Hf3ZrSe6Te2 in Pm, neutral vacancy on the selenium sublattice (site 5 of 6), cell size N_atoms = 24 / r²SCAN (remark: doubtful: the moment doesn't fit the electron count, so bands are partly filled on this k-mesh) / net spin moment of the cell: 1.129 μB / largest spin moment on one atom: 0.181 μB
NiCrO4 in Cmcm, niobium atom occupying a chromium lattice site, Nb doping level: 16.7% / WC / net spin moment of the cell: 11 μB / largest spin moment on one atom: 1.382 μB